First-principles data

ScMgRuPt in F-43m
functional: r²SCAN
Re εr at 633 nm wavelength: -3.9
imaginary permittivity ε″ at 633 nm: 12

sodium magnesium iridium oxide (Na₂MgIrO₄) in P2/m, #10
functional: r²SCAN
Re εr at 633 nm wavelength: 4.9
imaginary permittivity ε″ at 633 nm: 0.25

intermetallic Y₃AgAl₈ in R3m, #160
functional: r²SCAN
Re εr at 633 nm wavelength: -2.5
imaginary permittivity ε″ at 633 nm: 33

Er3Ni6Si2 in Im-3m
functional: r²SCAN
Re εr at 633 nm wavelength: -13
imaginary permittivity ε″ at 633 nm: 29

intermetallic MnFe₄Ru in F4̄3m, #216
functional: r²SCAN
Re εr at 633 nm wavelength: 3.6
imaginary permittivity ε″ at 633 nm: 27

samarium titanium antimonide (Sm₃TiSb₅) in P6₃/mcm, #193
functional: r2SCAN+rVV10
Re εr at 633 nm wavelength: 5.4
imaginary permittivity ε″ at 633 nm: 23

CaPd2Zn3 in Cmcm
functional: r²SCAN
Re εr at 633 nm wavelength: -7.4
imaginary permittivity ε″ at 633 nm: 12

vanadium molybdenum boride (VMoB₂) in Amm2, #38
functional: r²SCAN
Re εr at 633 nm wavelength: -0.70
imaginary permittivity ε″ at 633 nm: 21

intermetallic Y₃ScZn₈ in R3m, #160
functional: r²SCAN
Re εr at 633 nm wavelength: -9.6
imaginary permittivity ε″ at 633 nm: 14

intermetallic NbCuZn in I4mm, #107
functional: r²SCAN
Re εr at 633 nm wavelength: 0.92
imaginary permittivity ε″ at 633 nm: 10

intermetallic SrLa₇ in Fm3̄m, #225
functional: r²SCAN
Re εr at 633 nm wavelength: -12
imaginary permittivity ε″ at 633 nm: 18

intermetallic Y₂Ni₃IrGa₄ in P4̄m2, #115
functional: r²SCAN
Re εr at 633 nm wavelength: -5.6
imaginary permittivity ε″ at 633 nm: 17

intermetallic Mg₄Ag₃Zn₂ in C2/m, #12
functional: r²SCAN
Re εr at 633 nm wavelength: -23
imaginary permittivity ε″ at 633 nm: 22

intermetallic Co₅Ir in Cmmm, #65
functional: r²SCAN
Re εr at 633 nm wavelength: -8.1
imaginary permittivity ε″ at 633 nm: 26

intermetallic La₃Y in I4/mmm, #139
functional: r²SCAN
Re εr at 633 nm wavelength: -12
imaginary permittivity ε″ at 633 nm: 20

intermetallic VMn₅Al₄ in P4/mmm, #123
functional: r²SCAN
Re εr at 633 nm wavelength: 3.1
imaginary permittivity ε″ at 633 nm: 18

intermetallic Ag₃GaAl₄ in Pmn2₁, #31
functional: r²SCAN
Re εr at 633 nm wavelength: -27
imaginary permittivity ε″ at 633 nm: 31

intermetallic Pt₅CuZn₆ in P2/m, #10
functional: r²SCAN
Re εr at 633 nm wavelength: -6.8
imaginary permittivity ε″ at 633 nm: 14

cobalt iron silicide (Co₂FeSi) in P4/mmm, #123
functional: r²SCAN
Re εr at 633 nm wavelength: 15
imaginary permittivity ε″ at 633 nm: 22

intermetallic AgAu₁₄Bi in P4/mmm, #123
functional: r²SCAN
Re εr at 633 nm wavelength: -14
imaginary permittivity ε″ at 633 nm: 9.2

intermetallic Sc₂ZrAg₆ in C2/m, #12
functional: r²SCAN
Re εr at 633 nm wavelength: -0.89
imaginary permittivity ε″ at 633 nm: 15

barium magnesium gallium germanide (BaMg₂GaGe) in I4mm, #107
functional: r²SCAN
Re εr at 633 nm wavelength: -0.42
imaginary permittivity ε″ at 633 nm: 17

intermetallic ZrPt₃Zn₂ in P3̄m1, #164
functional: r²SCAN
Re εr at 633 nm wavelength: -5.4
imaginary permittivity ε″ at 633 nm: 16

La3IrIn3Sn2 in P-62m
functional: r²SCAN
Re εr at 633 nm wavelength: 6.7
imaginary permittivity ε″ at 633 nm: 20